DFT results

| formula | symmetry | method | frequency of the lowest-lying optic mode at the zone centre [cm^-1] | maximum phonon frequency ω_max at Γ (with NAC) [cm^-1] |
|---|---|---|---|---|
| cubic K2SiF6 | Fm-3m | r2SCAN+rVV10 | 85 | 811 |